TiPbBr₆, nanosheet, uniaxial strain of +3.2% parallel to the shortest primitive vector, no Poisson relaxation | DFT-LDA | mean electron effective mass 2.75 m_e
rhombohedral PtRu (R3̄m), +1% (0001) biaxial strain | DFT-LDA | density of states within about 0.2 eV of the Fermi level 1.344 states/eV per atom | mean Fermi velocity 4.603 10⁵ m/s | energy relative to the unstrained cell 5.559 meV/atom | mean in-plane stress, positive in tension 6.469 GPa
Ni4B3 (C2/c), +2% biaxial strain in the (100) plane | r²SCAN | density of states within about 0.4 eV of the Fermi level 0.409 states/eV per atom
monoclinic Ti₃CN₂ (P2₁/m), -3% (001) biaxial strain | DFT-LDA | theoretical band gap 0.0 eV
cubic CuRh (Pm3̄m), under 12 GPa pressure | WC | theoretical band gap 0.0 eV
rhombohedral yttrium orthoaluminate (YAlO₃) (R3̄c) | AM05 | hole mass (harmonic mean over directions) 0.934 m_e
trigonal Pd₄HfTe₅Se₅ (P3m1) | DFT-LDA (remark: doubtful: it includes the strain energy of another functional's geometry) | formation energy -0.4 eV/atom
CsAu (Pm-3m), -2.25% uniaxial strain along [111] | DFT-LDA | lowest optical phonon at the zone centre (negative if imaginary) 67.11 cm⁻¹
antimony oxysulfide (Sb₂OS₂), nanosheet, uniaxial strain of +4.8% in the sheet plane, transverse to the shortest primitive vector | r²SCAN | energy relative to the unstrained cell 6.083 meV/atom | uniaxial stress, positive in tension 0.956 N/m
K5AuAs2 (P63/mmc), +1.6% biaxial strain in the (10-10) plane | GGA-PBEsol | theoretical band gap 0.3 eV
cubic Sn₃Ga (Fm3̄m), under 3 GPa pressure | GGA-PBE | density of states within about 0.2 eV of the Fermi level 0.572 states/eV per atom
ReSeTe (P-3m1) | HSE03 | theoretical band gap 0.0 eV